DFT results

| Crystal | Space group | System | Theory | Remark | Result |
|---|---|---|---|---|---|
| zirconium oxide (ZrO2) | P42/nmc | nitrogen atom occupying an oxygen lattice site (NO), 1 out of 16 | r²SCAN | - | total magnetization of the cell 0.999 μ_B |
| lithium metagallate (LiGaO2) | Pna21 | (010) surface, 9.6 Å slab | HSE06@PBE | - | electron affinity χ 3.25 eV |
| Ga4AlN3P2(11-20) surface | R3m | 5.1 Å slab | GGA-PBEsol | - | electron affinity χ 4.32 eV |
| antifluorite dilithium selenide(111) surface | - | 10.3 Å slab | HSE | - | ionization potential (IP) 5.21 eV |
| MoIr(10-10) surface | R-3m | 5.5 Å slab | MACE-MPA-0 (machine-learned potential) | - | surface energy γ 2.48 J m⁻² |
| Ga4AlP2As3 | Cm | - | GFN1-xTB (tight binding) | - | transverse sound velocity v_t of the polycrystalline aggregate 2.755 km/s; elastic-constant Debye temperature T_D 321.3 K |
| AlNbO4 | Cmc21 | - | GGA-PBEsol | - | volume 11.9 Å^3/atom |
| sodium ozonide (NaO3) | I4/mcm | - | LAK | doubtful | N(E) within ~0.4 eV of E_F 0.548 states/eV per atom |
| tetragonal rutile tin(IV) oxide(100) surface | - | 9.5 Å slab | GGA-PBEsol | - | surface energy γ 1.30 J m⁻² |
| MgZnO2 | R3m | neutral magnesium vacancy (VMg), 28-atom simulation cell | r²SCAN | - | total magnetization of the cell 2 μ_B; largest atomic spin magnetic moment 0.379 μ_B |
| PbMgSe2 | R-3m | (11-20) surface, 6.1 Å film | GGA-PBEsol | - | electron affinity χ 4.22 eV |
| Mo2S2SeTe | P3m1 | neutral antisite molybdenum on the tellurium sublattice (MoTe), 24-atom host supercell, chemical potentials taken from the elemental phases | SevenNet-l3i5 (machine-learned potential) | doubtful: it includes the strain energy of another functional's geometry | defect formation energy 2.88 eV |